When the band of the N-H stretch of weakly hydrogen-bonded NH bonded to Ru and Si (one mode per cell) at the reacting site after the step N-H* + RuCp2 → N-Ru(C5H5)* + CpH on (0001) surface of β-Si$_3$N$_4$ bearing 6.0 NH$_2$ and 6.0 NH per square nanometer (1.5 nm² supercell) is calculated with HSE06-D3(BJ) (remark: not checked against measurements; the product may have lower forms), the surface-normal component of the infrared intensity per cell is 2.5 km/mol.

We ran ωB97M-V//r2SCAN+rVV10 on WF6 adsorbed on AlN(10-10), with one F on each top Al and one H on each top N (coverage 1.08 per nm², intact) (remark: not checked against measurements) and found that its adsorption energy E$_{ads}$ (negative = exothermic) is -0.45 eV.

We ran r2SCAN with HSE06 band edges on Ir on the Ge site in argutite (GeO$_2$) (remark: spin-orbit coupling matters here, and is left out; less sure for a partly filled d or f shell; the host's gap may be too narrow) and found that its double donor level (2+/+) above E$_v$ is 0.41 eV, its double donor level (2+/+) below E$_c$ is 3.35 eV, its donor level (+/0) above E$_v$ is 1.71 eV, its donor level (+/0) below E$_c$ is 2.05 eV, its acceptor level (0/-) above E$_v$ is 3.07 eV and its acceptor level (0/-) below E$_c$ is 0.68 eV.

We ran DD-PBE0 on HSE06 geometries on a Ti–Li defect pair (Ti$_{Ga}$–Li$_{Ga}$) in β-Ga$_2$O$_3$ (charge 0, spin 1/2, on the Ga site with 4 O at a mean 1.84 Å and the Ga site with 6 O at a mean 2.00 Å, about C1 symmetry, nucleus: Ti with 6 O at 1.75 to 2.21 Å, part of the defect, 4.52 Å from the atom with the most spin) (remark: transition-metal guests' couplings missed their lab check) and found that its isotropic HFCC of titanium-47 is -0.13 MHz and its axial component of the ⁴⁷Ti hyperfine tensor, (A∥ − a$_{iso}$)/2 is -0.05 MHz.

When the band of the Si-O stretch of OH bonded to Si (2 modes per cell) at the reacting site after the step O-HfCl3* + NH3 → O-HfCl2(NH2)* + HCl (earlier: HfCl4 binds at O-H and loses Cl as HCl) on α-cristobalite SiO$_2$(101) surface with 4.9 single silanol groups per nm² (1.6 nm² supercell) is calculated with r2SCAN+rVV10 (remark: such values missed their lab check in r2SCAN+rVV10; the product may have lower forms), the mean harmonic wavenumber weighted by IR intensity is 974 1/cm and the harmonic band position after H → D exchange is 965 1/cm.

When the reaction Rh(MeCp)(chd)* + O* → Rh(chd)* + cyclo[C(CH3)(O)CHCHCHCH]* on Rh(111) precovered with 7.6 O per nm² (1.57 nm² cell, chd: 1,3-cyclohexadiene) is calculated with harmonic transition-state theory on r2SCAN+rVV10//rev-vdW-DF2 (remark: the same calculation in rev-vdW-DF2 missed its lab check on clean surfaces' barriers; includes a transfer of charge that depends on the cell, and is probably overstated; the layer has a lower arrangement that the search missed; the barrier may be too high, as the path starts above the reactants' lowest state; the layer rearranges into a higher form than its reference, and a lower one may exist; the search may have missed a lower arrangement of the layer; the path may rise further; only an estimate, as no saddle converged; the slab's lower magnetic state isn't used; may be too fast, as any rise to the separated fragments isn't counted), the log10 of the forward rate constant in site⁻¹ s⁻¹ at 200 °C and unit coverages is -4.8, the log10 of the forward rate constant in site⁻¹ s⁻¹ at 300 °C and unit coverages is -2.0 and the log10 of the forward rate constant in site⁻¹ s⁻¹ at 400 °C and unit coverages is 0.0.

When Nb on Hf's site next to S on O's site in monoclinic HfO2 [P21/c] (charge -1, spin 1, on the O site with 3 Hf at a mean 2.08 Å, about C1 symmetry, nucleus: S with 1 Nb at 2.34 Å, 3 Hf at 2.37 to 3.06 Å and 1 O at 2.69 Å, part of the defect, 2.34 Å from the atom with the most spin) is calculated with DD-PBE0 on HSE06 geometries (remark: the isotropic part lacks core polarization), the isotropic hyperfine parameter a for ³³S is -5.53 MHz and the dipolar part T of the ³³S hyperfine tensor (A∥ = A$_{iso}$ + 2T) is -0.76 MHz.

We ran r2SCAN+rVV10 on one Si atom on freestanding graphene bearing a divacancy whose 4 pore-rim carbon atoms have been exchanged for N (position: landing site) and found that its highest harmonic vibrational frequency of the guest (sheet fixed) is 482 1/cm, its frozen-sheet ν̃_harm of the 2nd highest guest mode is 421 1/cm and its 3rd largest harmonic wavenumber from the guest-only partial Hessian (sheet fixed) is 300 1/cm.

When Ge_2Si≡Ge• near SiO$_2$ on relaxed Si$_{0.25}$Ge$_{0.75}$(001) (0.5 Å into the Si0.25Ge0.75 from interface 2, total charge 0, reaction: Ge-H → bare Ge + H in a nearby bond) is calculated with HISS (remark: one path at one site in one model; more than one step, with one saddle converged; the same calculation in HSE06 missed its lab check), the forward barrier height is 2.39 eV and the reverse reaction barrier is 0.82 eV.

When the band of the bend of OH bonded to three Mg (mixed with the bend of OH bonded to Hf and three Mg; the 3rd highest in wavenumber of 4 such; 3 modes per cell) at the reacting site after the step O-H* + Hf(NMe2)4 → O-Hf(NMe2)3* + HNMe2 on hydroxylated MgO(111), with 13.1 bridging OH per nm² (0.9 nm² cell) is calculated with r2SCAN+rVV10 (remark: the product may have lower forms), the band composition (share of the assigned motion) is 65 %.

When the reaction Hf(CH3O)(MeCp)2(CH3)(NH3)* → Hf(CH3O)(MeCp)2(NH3)* + CH3* on Hf/N-terminated HfN(100) is calculated with rev-vdW-DF2 (remark: this method missed its lab check), the barrier height from the adsorbed reactant to the transition state is 1.34 eV.

When antipolar orthorhombic (Pbca) HfO$_2$ co-doped with 9.38 cat.% Al and 9.38 cat.% P (zero external stress, random alloy modelled by one Hf$_{26}$Al$_3$P$_3$O$_{64}$ SQS) is calculated with r2SCAN+rVV10, the effective CN of O is 2.8 and the mean bond length at O sites is 1.993 Å.

We ran PBEsol ΔSCF on HSE06 geometries on a Si atom (bonded to 3 O at 1.61 to 1.65 Å and 1 Si at 2.41 Å; 1.3 Å from the defect's centre; 3.6 Å into the amorphous SiO2 from the interface at the Si face (0001) of 4H-SiC) at an O vacancy (charge 0; 2.7 Å into the amorphous SiO2 from the interface at the Si face (0001) of 4H-SiC) in a stack of SiO$_2$ on the {0001} faces of 4H-SiC (remark: atoms' shifts narrowly missed their lab check; one small model of the interface; the frozen core made Si's shifts 12% too large in test molecules; includes this model's interface dipole) and found that its Si 2p core-level shift relative to the mean binding energy inside defect-free 4H-SiC is 1.38 eV, its initial-state part of ΔE$_B$(Si 2p) w.r.t. the mean E$_B$ of interior sites in 4H-SiC with the defect absent is 0.28 eV and its final-state contribution to the Si 2p core-level shift relative to the mean line inside defect-free 4H-SiC is 1.10 eV.

When an ordered monolayer of the alkyne C10H18 (R-C≡CH → RCC* + ½ H2, R = octyl) on bare Ir(111) substrate (grafting density 4.49 molecules/nm², 2 per simulation cell) is calculated with rev-vdW-DF2 (remark: not checked against measurements), the surface work function prior to functionalisation is 5.79 eV.

When SiH$_3$Cl* dissociation to SiH$_3$* and Cl* on C$_6$H$_6$-precovered (1.7 nm⁻²), Si-terminated C54-TiSi$_2$(111) (1.82 nm² surface supercell) is calculated with r2SCAN+rVV10//rev-vdW-DF2 (remark: the same calculation in rev-vdW-DF2 missed its lab check on clean surfaces' barriers; a pose with a barely broken bond is lower; an adsorbed state may be short-lived; only an estimate, as no saddle converged), the barrier height from the adsorbed reactant to the transition state is 0.23 eV.

When the band of the antisymmetric Hf-N stretch of N bonded to two C and Hf (mixed with the rock of CH3 bonded to C; skeletal bend at N bonded to two C and Hf; one mode per cell) at the reacting site after the step Si-H* + Hf(NEt2)4 → Si-Hf(NEt2)3* + HNEt2 on Si(100)-(2×1)-H phase with all dimers doubly occupied as H–Si–Si–H (1.2 nm² supercell) is calculated with DFT (PBEsol) (remark: the product may have lower forms), the avg. bond length (stretching bonds) is 2.012 Å.

When Tc on Ti's site in rutile TiO2 [P42/mnm] (charge +1, spin 1, about C2 symmetry, nucleus: Ti with 6 O at 1.91 to 2.07 Å, 3.63 Å from the atom with the most spin, mean of 2 alike) is calculated with HSE06 hybrid DFT (remark: hardly checked against measurements for such a metal), the isotropic HFCC of titanium-47 is -1.68 MHz and the axial component of the ⁴⁷Ti hyperfine tensor, (A∥ − a$_{iso}$)/2 is -0.28 MHz.

When Al(N(CH3)2)2(CH3O) adsorbed on Al-terminated D023-ZrAl3(110) is calculated with detailed balance with unit sticking on rev-vdW-DF2 (remark: this method missed its lab check on binding energies), the log10 of the rate constant for desorption in s⁻¹ at 200 °C is -14.4, the log10 of the rate constant for desorption in s⁻¹ at 300 °C is -8.2 and the log10 of the rate constant for desorption in s⁻¹ at 400 °C is -3.8.

We ran RPBE ΔSCF on r2SCAN+rVV10 geometries on an O atom (in CO; bonded to C) of the adsorbed product of the step W(CO)6 → W(CO)5* + CO* on adsorbate-free Cu(111) (surface concentration Γ = 1.14 nm⁻²) (remark: its lab check passed, but had no case like this; the product may have lower forms) and found that its O 1s core-level binding energy relative to E$_F$ (calibrated against one experimental peak) is 531.32 eV.

We ran G0W0@ωB97X-D3(BJ)//ωB97X-D3(BJ) on gaseous Si(SiCl3) (name: (trichlorosilyl)silicon) (remark: not checked against measurements) and found that its ionisation energy of occupied level 1, counted from the highest, degenerate levels grouped is 7.9 eV, its ionisation energy of occupied level 2, counted from the highest, degenerate levels grouped is 9.4 eV, its ionisation energy of occupied level 3, counted from the highest, degenerate levels grouped is 9.7 eV, its ionisation energy of occupied level 4, counted from the highest, degenerate levels grouped is 11.9 eV, its ionisation energy of occupied level 5, counted from the highest, degenerate levels grouped is 12.1 eV and its ionisation energy of occupied level 6, counted from the highest, degenerate levels grouped is 12.3 eV.

We ran harmonic transition-state theory on rev-vdW-DF2 on the surface reaction WO$_2$(ad) → WO(ad) + O(ad) on the Si termination of tetragonal WSi$_2$(112) in the presence of preadsorbed Si (16.9 atoms per nm²) (1.24 nm² surface supercell) (remark: this method missed its lab check on clean surfaces' barriers; the layer has a lower arrangement that the search missed; the surface itself rearranges) and found that its log10 of the reaction probability per gas-surface collision at 300 °C is 0.0.

We ran r2SCAN meta-GGA on an O atom (of a hydroxyl; neighbours Ga at 1.91 Å (which has 4 O), Zn at 1.98 Å (4 O), Zn at 2.24 Å (5 O); H at 1.005 Å; 1.01 Å from the defect) at an O vacancy holding two H (charge +2; as one H on metal and a hydroxyl; the missing O was bonded to 3 Ga; nearest metals Ga at 1.8 Å, Ga at 1.8 Å, Ga at 2.5 Å, Ga at 3.3 Å and Ga at 3.4 Å) in a-GaZnO (Ga:Zn = 5:1) (remark: such values missed their lab check; a learned potential made the glass) and found that its NQCC C_Q for ¹⁷O is -3.37 MHz and its asymmetry parameter of the nuclear quadrupole interaction is 0.85.

When polar orthorhombic (Pca21) HfO2 with Mg on 6.25% of the cation sites and compensating vacancies on 3.12% of the O sites (clamped to the polar phase's (001) plane at -2% biaxial strain, in its own lowest orientation, one quasi-random Hf30Mg2O62 cell) is calculated with DFT (PBEsol) (remark: not checked against measurements), the calculated band gap (counting any defect levels) is 3.8 eV.

We ran r2SCAN on HSE06 geometries on Mn on the Si site in sinoite (N$_2$OSi$_2$) (charge 0, spin 3/2, about C1 symmetry, nucleus: Si with 1 O at 1.62 Å and 3 N at 1.72 to 1.73 Å, 3.13 Å from the atom with the most spin) (remark: the isotropic part lacks core polarization) and found that its ²⁹Si isotropic hyperfine coupling constant is -9.13 MHz and its A$_{dip}$(²⁹Si) (A∥ = A$_{iso}$ + 2A_dip) is -0.88 MHz.

When the step Al(CH$_3$CH(CH$_2$)CH$_3$)3* ⟶ Al(CH$_3$CH(CH$_2$)CH$_3$)2* + CH$_3$CH(CH$_2$)CH$_3$* over Al/Sc-terminated Al$_3$Sc(111) bearing 6.9 × 10¹⁴ Br atoms cm⁻² (2.03 nm² surface supercell) is calculated with harmonic transition-state theory on RPBE//rev-vdW-DF2 (remark: may be too fast, as any rise to the separated fragments isn't counted; the reactant is unbound in this method, so this means little), the log10 k$_f$(200 °C) in s⁻¹ is -6.5, the log10 k$_f$(300 °C) in s⁻¹ is -3.4 and the log10 k$_f$(400 °C) in s⁻¹ is -1.2.

When polar orthorhombic HfO$_2$ (space group 29) with cation-site Na at 6.25% and compensating O vacancies on 4.69% of the O sublattice (unstressed, one Hf$_{30}$Na$_2$O$_{61}$ SQS, uniform polarization inversion, polar → tetragonal → reversed polar) is calculated with r2SCAN+rVV10 (remark: not checked against measurements; the tetragonal structure is distorted), the energy of the switched state referenced to the as-built state, dopants staying on the same sites is 8.4 meV per formula unit and the switched charge density along c divided by two (P$_s$) is 37.3 μC/cm².

We ran rev-vdW-DF2 on the surface reaction H$_2$O(ads) + I(ads) → HI(ads) + OH(ads) on Mo(321) bearing 6.3 preadsorbed I per nm² (1.11 nm² surface supercell) (remark: not checked against measurements; an adsorbed state may be short-lived) and found that its reaction energy relative to isolated adsorbed species, without coadsorbate interactions is 0.68 eV.

We ran r2SCAN on r2SCAN+rVV10 geometries on intact adsorbed EtCOOH on p(2×2) asymmetric-dimer reconstruction of clean Ge(100) (surface concentration Γ = 0.78 nm⁻²) and found that its adsorption-induced vacuum level shift ΔE$_{vac}$ (relative to the surface without adsorbate) is -0.74 eV.

When Al on Hf's site next to N on O's site in HfZrO4 [Pc] (polar orthorhombic phase, Hf and Zr in alternate (001) planes, charge -1, spin 1/2, on the O site with 2 Hf and 1 Zr at a mean 2.11 Å, about C1 symmetry, nucleus: O with 2 Hf at 2.02 to 2.16 Å and 1 Zr at 2.16 Å, 2.69 Å from the atom with the most spin) is calculated with r2SCAN on HSE06 geometries (remark: this charge is never the stable one; in a test radical the isotropic part was over 25% off the all-electron value), the a$_{iso}$(¹⁷O) is -17.8 MHz and the ¹⁷O dipolar hyperfine coupling T (A∥ = a$_{iso}$ + 2T) is -8.09 MHz.

We ran r2SCAN+rVV10 on the reaction Si-O + HCl → Si-Cl + H-O of one molecule with one Si-O bond in B/P co-doped amorphous silica (3 B and 2 P per 14 Si, Si$_{28}$B$_6$P$_4$O$_{75}$ supercell) (before the reactant molecule is introduced, at a 1.6 Å bond chosen as representative, target Si bound to 4 O, leaving-group O shared by 2 Si with a bridging angle of 138°) (remark: the glass is a bond-switching model) and found that its Bader effective charge of the Si being attacked is 3.26 e and its net Bader charge on the departing O is -1.63 e.

When an ordered alloy with Cr on 1 of 16 Ru sites in Ru [P6$_3$/mmc] (charge-neutral Ru$_{15}$Cr cell with P-6m2 symmetry, under [0001] uniaxial tensile stress, remaining stresses zero) is calculated with r2SCAN meta-GGA, the deformation energy ΔE at 1% strain in tension is 2.1 meV atom⁻¹, the deformation energy ΔE at 2.5% strain in tension is 13.3 meV atom⁻¹, the deformation energy ΔE at 5% strain in tension is 50.9 meV atom⁻¹, the deformation energy ΔE at 7.5% strain in tension is 108.6 meV atom⁻¹, the deformation energy ΔE at 10% strain in tension is 180.2 meV atom⁻¹ and the deformation energy ΔE at 12.5% strain in tension is 255.5 meV atom⁻¹.

We ran HSE06 hybrid DFT on an Y–Mg defect pair (Y$_{Al}$–Mg$_{Al}$) in corundum (Al$_2$O$_3$) (charge 0, spin 1/2, about C1 symmetry, nucleus: Mg with 6 O at 1.90 to 2.30 Å, part of the defect, 2.3 Å from the atom with the most spin) (remark: the isotropic part lacks core polarization) and found that its ²⁵Mg principal hyperfine coupling constant of smallest magnitude is 2.74 MHz, its principal value of A(²⁵Mg) with the second-largest magnitude is 3.04 MHz and its largest-magnitude principal value of the ²⁵Mg hyperfine tensor is 3.33 MHz.